DFT results

* tetragonal Tl<sub>2</sub>AgAuCl<sub>4</sub> in P4<sub>2</sub>/mcm: r²SCAN+rVV10 modulus of elasticity in shear 8 GPa, E 21 GPa
* monoclinic Sn<sub>9</sub>Si<sub>16</sub>O<sub>30</sub>S<sub>20</sub> in C2: r²SCAN+rVV10 modulus of elasticity in shear 16.8 GPa, E 43.1 GPa
* hexagonal HfWC<sub>2</sub> in P6<sub>3</sub>/mmc: PBE modulus of elasticity in shear 212 GPa, E 516 GPa
* Cs2KAu3Bi2 in R-3m: r²SCAN+rVV10 modulus of elasticity in shear 9 GPa, E 23.6 GPa
* orthorhombic EuMgPd in Pnma: PBE modulus of elasticity in shear 22 GPa, E 58 GPa
* fergusonite LuNbO<sub>4</sub>: r2SCAN modulus of elasticity in shear 65 GPa, E 172 GPa
* orthorhombic Ni<sub>5</sub>Ga<sub>3</sub> in Pmm2: r2SCAN modulus of elasticity in shear 56.6 GPa, E 154 GPa
* α-PbF2 in Pnma: r2SCAN modulus of elasticity in shear 17 GPa, E 46 GPa; vs experiment: PbF2 (phase not stated): Young's modulus 59.8 GPa; PbF2 (β, Fm-3m): shear modulus 22.7 GPa
* PrIr2B2 in Fddd, #70, NM calculation: PBE modulus of elasticity in shear 54 GPa, E 148 GPa
* hexagonal DyPtSn in P-62m: r2SCAN modulus of elasticity in shear 60.1 GPa, E 155 GPa
* monoclinic HfCu in P2<sub>1</sub>/m: PBE modulus of elasticity in shear 35 GPa, E 96 GPa
* rhombohedral Re<sub>5</sub>Os<sub>2</sub>B<sub>4</sub> in R-3m: r2SCAN modulus of elasticity in shear 165 GPa, E 430 GPa